Computed values

- C₁₁H₉BrCl₂O₂ [#2]: r2SCAN+rVV10 Bader volume averaged over C sites 9.5 Å^3, Bader volume averaged over H sites 5.9 Å^3, Bader volume averaged over O sites 15.9 Å^3, Bader volume averaged over Br sites 36.1 Å^3, Bader volume averaged over Cl sites 29.4 Å^3
- TaNi₇Pt₄ [#2]: DFT-r2SCAN Bader volume averaged over Ta sites 11.8 Å^3, Bader volume averaged over Ni sites 10.7 Å^3, Bader volume averaged over Pt sites 16.8 Å^3
- UPu2S5 [Pnma]: DFT-r2SCAN Bader volume averaged over U sites 18.5 Å^3, Bader volume averaged over Pu sites 19.9 Å^3, Bader volume averaged over S sites 23.6 Å^3
- BaAl₁₁ [#141]: DFT-r2SCAN Bader volume averaged over Ba sites 25.4 Å^3, Bader volume averaged over Al sites 18.3 Å^3
- Na₃ScU₂N₆ [#12]: DFT-r2SCAN Bader volume averaged over Na sites 8.8 Å^3, Bader volume averaged over Sc sites 9.6 Å^3, Bader volume averaged over U sites 15.4 Å^3, Bader volume averaged over N sites 16.8 Å^3
- Y3Pd2Cu4 [C2/m]: DFT-r2SCAN Bader volume averaged over Y sites 15.5 Å^3, Bader volume averaged over Pd sites 24.5 Å^3, Bader volume averaged over Cu sites 18.5 Å^3
- YPt₃Si [#99]: DFT-r2SCAN Bader volume averaged over Y sites 14.4 Å^3, Bader volume averaged over Pt sites 21.9 Å^3, Bader volume averaged over Si sites 8.4 Å^3
- Mn2IBr3 [P-3m1]: r2SCAN+U+rVV10 Bader volume averaged over Mn sites 12.5 Å^3, Bader volume averaged over I sites 43.0 Å^3, Bader volume averaged over Br sites 35.0 Å^3